{"compound": "single Co atom adsorbed on a pseudomorphic Ag bilayer on Pt(111)", "method": "RPBE", "remark": "the same calculation in r2SCAN+rVV10 missed its lab check on metal adatoms; the added element's arrangement is assumed", "adsorption energy from the free atom (negative if bound) [eV]": -1.915}